orthorhombic ordered Mg0.25Cd0.75Se0.25Te0.75 in Amm2, Sb on the Se site (SbSe), 1 out of 4 / HSE06 (remark: doubtful: it includes the strain energy of another functional's geometry) / substitution energy: 2.41 eV
orthorhombic Pd2B in Pnnm, Au on the Pd site (AuPd), 1 out of 16 / vdW-DF-cx (remark: doubtful: it includes the strain energy of another functional's geometry) / substitution energy: 1.03 eV
Ta2AuAl in Immm, Cu substituting for Au, 1 in 9 / SevenNet-l3i5 (machine-learned potential) / substitution energy: 0.62 eV
trigonal ordered TaW0.5Mo0.5Co4 in P3m1, Nb on the Ta site (NbTa) (next to 12 Co, 3 Ta and 1 W), 1 out of 6 / MACE-MPA-0 (machine-learned potential) / substitution energy: 0.16 eV
CaYO2Cl in C2/m, I substituting for Cl, 1 in 6 / r²SCAN+D3(BJ)-ATM (remark: doubtful: it includes the strain energy of another functional's geometry) / substitution energy: 1.17 eV
cubic BaIrGe in P2_13, Cs on the Ba site (CsBa), 1 out of 8 / LDA (remark: doubtful: it includes the strain energy of another functional's geometry) / substitution energy: 1.96 eV
cubic Sc2Ni6B in Fm-3m, C on the B site (CB), 1 out of 4 / GGA-PBEsol / substitution energy: 1.00 eV
rock-salt InSe in Fm-3m, Ru substituting for In, 1 in 16 / HSE06 (remark: doubtful) / substitution energy: 0.29 eV
NaAgIn2Te4 in I-4, Pb substituting for Ag, 1 in 4 / r²SCAN / substitution energy: 0.79 eV
rhombohedral Pt3Ag4 in R3, Mg on the Ag site (MgAg) (site 1 of 2), 1 out of 16 / HSE06 / substitution energy: -1.78 eV
tetragonal Ti5Se4 in I4/m, Sn on the Ti site (SnTi) (7-fold site), 1 out of 15 / MACE-MPA-0 (machine-learned potential) / substitution energy: 2.45 eV
cubic AlAs, Bi on the As site (BiAs), 1 out of 27 / WC (remark: doubtful: it includes the strain energy of another functional's geometry) / substitution energy: 1.50 eV
rhombohedral W2TiSi2C5 in R3m, Ge on the Si site (GeSi) (site 2 of 2), 1 out of 8 / r²SCAN+SOC / substitution energy: 1.23 eV
orthorhombic Hg3Zn3S4Se2 in Pmm2, Li on the Zn site (LiZn) (site 3 of 3), 1 out of 6 / GGA-PBEsol / substitution energy: 0.02 eV
rhombohedral BaPd2Al in R-3m, Pb on the Al site (PbAl), 1 out of 8 / HSE06 (remark: doubtful: it includes the strain energy of another functional's geometry) / substitution energy: 0.86 eV
orthorhombic BaAg2Bi2 in Cmme, In on the Bi site (InBi) (5-fold site), 1 out of 12 / GGA-PBEsol / substitution energy: 0.39 eV
hexagonal Nb5Si3 in P6_3/mcm, vanadium on the Si site, 1 out of 12 / PET-OMat-S (machine-learned potential) / substitution energy: 2.11 eV
V3Al2C in P4132, N substituting for C, 1 in 4 / OFR2 / substitution energy: -1.57 eV
rhombohedral Y2Ir3Rh in R-3m, Ru on the Rh site (RuRh), 1 out of 4 / r²SCAN / substitution energy: 0.68 eV
orthorhombic CaCu2O3 in Pmmn, Nb on the Ca site (NbCa), 1 out of 8 / vdW-DF2 (remark: doubtful: it includes the strain energy of another functional's geometry) / substitution energy: -0.84 eV
monoclinic ordered Mg0.75Zn0.25O in Cm, Na on the Mg site (NaMg) (site 1 of 3), 1 out of 12 / r²SCAN / substitution energy: 4.84 eV
orthorhombic FrTl3I4 in Cmmm, Pb on the Tl site (PbTl) (site 1 of 2), 1 out of 12 / PET-MAD-S 1.6 (machine-learned potential) / substitution energy: 1.12 eV
orthorhombic ordered ScAs0.25Sb0.75 in Cmmm, Se on the Sb site (SeSb) (site 2 of 2), 1 out of 12 / HSE06 (remark: doubtful: it includes the strain energy of another functional's geometry) / substitution energy: -1.60 eV
rhombohedral SnSTe in R3m, Pb on the Sn site (PbSn) (3-fold site), 1 out of 8 / AM05 (remark: doubtful: it includes the strain energy of another functional's geometry) / substitution energy: 0.39 eV